With PET-OMat-S (machine-learned potential), we obtain for orthorhombic Cu$_8$GaGe$_2$ (Immm) a bulk modulus of 114 GPa.